Calculated properties

## a free-standing (101) film of 6 cation layers cut from tetragonal (P42/nmc) ZrO2, indexed on a 3.6 × 3.6 × 5.2 Å cell, bare, doped with 1 Ba for Zr and 1 O vacancy per 45 Å² cell, dopants in the second cation layer
r2SCAN on r2SCAN+rVV10 geometries results
remark: not checked against measurements
solution energy (taking up rock-salt BaO and giving off monoclinic ZrO2): 0.190 eV per Ba
change on doping in the vacuum-level step (face near the dopants minus far face): -0.56 eV

## a free-standing (001) film of 6 cation layers cut from monoclinic (P21/c) Hf0.5Zr0.5O2, Hf and Zr in alternate planes, 2×1 cell, bare, doped with 1 Ba for Hf and 1 O vacancy per 53 Å² cell, dopants in the outermost cation layer at the face with the lower vacuum level before doping
r2SCAN+rVV10 results
remark: not checked against measurements; includes a lasting rearrangement of the host
solution energy (taking up rock-salt BaO and giving off monoclinic HfO2): -1.821 eV per Ba
change on doping in the vacuum-level step (face with the higher vacuum level before doping minus face with the lower vacuum level before doping): 1.78 eV

## unsupported (110) slab of rutile TiO2 (space group P42/mnm) containing 6 cation layers, 1 Ba_Ti and 1 V_O in a bare 2×1 cell of 38 Å², dopants in the first subsurface cation layer
one-shot HSE06 on r2SCAN+rVV10 orbitals and geometries results
remark: not checked against measurements
solution energy (taking up rock-salt BaO and giving off rutile TiO2): 0.163 eV per Ba